Simulation summary

According to r2SCAN, Tl-1212 TlSr2YCu2O7 has a sizes of spin moments (with spin-orbit coupling, Cu) of 0.49 μB.
According to r2SCAN, Rb2NiPu3O12 (R-3m) has a sizes of spin moments (with spin-orbit coupling, Ni) of 1.51 μB and a net spin moment (with spin-orbit coupling) of 5.83 μB per formula unit.
According to r2SCAN+U, HgFePuO6 (P-31c) has a sizes of spin moments (with spin-orbit coupling, Fe) of 3.93 μB, a sizes of spin moments (with spin-orbit coupling, Pu) of 1.24 μB and a net spin moment (with spin-orbit coupling) of 5.94 μB per formula unit.
At the r2SCAN level, K5AmO5 (C2/m) shows a sizes of spin moments (with spin-orbit coupling, Am) of 3.78 μB.
According to r2SCAN, Pd8PtCu2 (C2/m) has a sizes of spin moments (with spin-orbit coupling, Pd) of 0.04 μB and a net spin moment (with spin-orbit coupling) of 0.35 μB per formula unit.
At the r2SCAN level, Ce2AuSi3 (P-6m2) shows a sizes of spin moments (with spin-orbit coupling, Ce) of 0.81 μB.
At the r2SCAN level, NiAu3 (P4/mmm) shows a sizes of spin moments (with spin-orbit coupling, Ni) of 0.57 μB.
According to r2SCAN+rVV10, Tl3Ac3US8 (R-3m) has a sizes of spin moments (with spin-orbit coupling, U) of 1.76 μB and a net spin moment (with spin-orbit coupling) of 1.88 μB per formula unit.
According to r2SCAN, PuCu2Si2 (I4/mmm) has a sizes of spin moments (with spin-orbit coupling, Pu) of 4.63 μB.
At the r2SCAN+U+rVV10 level, Cs2InVI6 (C2/m) shows a sizes of spin moments (with spin-orbit coupling, V) of 2.14 μB.
According to r2SCAN, SrBi2ScO6 (R3) has a sizes of spin moments (with spin-orbit coupling, O) of 0.13 μB and a net spin moment (with spin-orbit coupling) of 0.97 μB per formula unit.
At the r2SCAN+U level, K3YPu2O9 (C2) shows a sizes of spin moments (with spin-orbit coupling, Pu) of 1.82 μB.
At the r2SCAN level, RbFeUS3 (Cmcm) shows a sizes of spin moments (with spin-orbit coupling, Fe) of 2.91 μB, a sizes of spin moments (with spin-orbit coupling, U) of 1.90 μB and a net spin moment (with spin-orbit coupling) of 1.10 μB per formula unit.
At the r2SCAN level, NiPt12Cu3 (P4/mmm) shows a sizes of spin moments (with spin-orbit coupling, Ni) of 1.02 μB.
According to r2SCAN+rVV10, Tl2Ag2USe4 (C2/m) has a sizes of spin moments (with spin-orbit coupling, U) of 1.92 μB and a net spin moment (with spin-orbit coupling) of 1.92 μB per formula unit.
At the r2SCAN+U level, Mn2CrSbO6 (P21/c) shows a sizes of spin moments (with spin-orbit coupling, Mn) of 4.21 μB and a sizes of spin moments (with spin-orbit coupling, Cr) of 2.43 μB.
At the r2SCAN+U level, Ra4Nb3VO12 (Im-3m) shows a sizes of spin moments (with spin-orbit coupling, V) of 2.06 μB and a net spin moment (with spin-orbit coupling) of 2.00 μB per formula unit.
According to r2SCAN, Ni8Pt2Zn (C2/m) has a sizes of spin moments (with spin-orbit coupling, Pt) of 0.29 μB and a net spin moment (with spin-orbit coupling) of 5.74 μB per formula unit.
At the r2SCAN level, PuPdPt2 (P4/mmm) shows a sizes of spin moments (with spin-orbit coupling, Pu) of 4.07 μB.
According to r2SCAN, HfVAl (Cmcm) has a sizes of spin moments (with spin-orbit coupling, V) of 1.49 μB.
At the r2SCAN level, BaHg2F8 (C2) shows a sizes of spin moments (with spin-orbit coupling, Hg) of 0.33 μB and a sizes of spin moments (with spin-orbit coupling, F) of 0.16 μB.
At the r2SCAN level, NiPtCuAl (F-43m) shows a sizes of spin moments (with spin-orbit coupling, Ni) of 0.27 μB and a net spin moment (with spin-orbit coupling) of 0.30 μB per formula unit.
At the r2SCAN level, NiPtAu (I4mm) shows a sizes of spin moments (with spin-orbit coupling, Ni) of 0.92 μB and a sizes of spin moments (with spin-orbit coupling, Pt) of 0.25 μB.
At the r2SCAN level, LaGdHf2O7 (Imma) shows a sizes of spin moments (with spin-orbit coupling, Gd) of 6.82 μB.